First-principles data

When Sr₃La₃P₃Te₂Se (Cm) is calculated with optB88-vdW (remark: doubtful: it includes the strain energy of another functional's geometry), the mixing enthalpy with respect to R3m SrLaPSe and R3m SrLaPTe is 8.312 meV per atom.